Computed values

When CoPt5Bi [P4/mmm] is calculated with r2SCAN, the states at Fermi level with spin-orbit coupling is 0.61 per eV per atom.
When Ac<sub>2</sub>RuO<sub>5</sub> [#87] is calculated with r2SCAN, the distance to the next valence band of its spin is 0.00 eV.
When triclinic C16H11AgN4O3 [P-1] is calculated with r²SCAN+rVV10, the hole mass (at 20° from the normal to the bc plane) is 29 m_e and the hole mass (at 12° from c) is 41 m_e.
When Hf2Mn3Ga [P63/mmc] is calculated with r2SCAN, the largest spin moment within a sphere is 3.31 μB and the best other order less best altermagnet is -98 meV per magnetic atom.
When Fe<sub>5</sub>Sn [#164] is calculated with r2SCAN, the elastic constant (C11) is 268 GPa, the elastic constant (C12) is 116 GPa, the elastic constant (C13) is 71.1 GPa, the elastic constant (C33) is 276 GPa, the elastic constant (C44) is 51.9 GPa and the elastic constant (C14) is -43.2 GPa.
We ran r2SCAN on CaLaPtZn [#38] and found that its states at Fermi level with spin-orbit coupling is 0.58 per eV per atom and its cohesive energy with spin-orbit coupling is 3.89 eV/atom.
When BaSr<sub>2</sub>GeO [#123] is calculated with r²SCAN+rVV10, the formation energy is -1.6 eV per atom.
When Mn5Ti3O16 [Cm] is calculated with r²SCAN+U, the electrons per atom (filled shells, Mn 3d) is 4.8, the band centre from the valence band top (filled shells, Mn 3d) is -3.74 eV, the electrons per atom (filled shells, Ti 3d) is 1.9, the band centre from the valence band top (filled shells, Ti 3d) is -3.29 eV, the electrons per atom (filled shells, O 2p) is 4.9 and the band centre from the valence band top (filled shells, O 2p) is -2.64 eV.